crystal; symmetry; case; theory; remark; result
tetragonal IrO4Ru; P-42_1m, tetragonal; +3% biaxial strain in (110), no Poisson relaxation; DFT-PBEsol; -; "D(E) averaged from about 0.4 eV below to about 0.4 eV above EF 0.528 states/eV per atom; elastic strain energy 41.68 meV atom⁻¹; average in-plane stress (tensile positive) 20.15 GPa"
orthorhombic Mo3ReS8; Pmm2, orthorhombic; -4.5% biaxial strain in (010), no Poisson relaxation; PBE+D3(BJ); doubtful: the average over energy may be far from the value at the Fermi level itself, and can even change the other way; D(E) averaged from about 0.4 eV below to about 0.4 eV above EF 0.217 states/eV per atom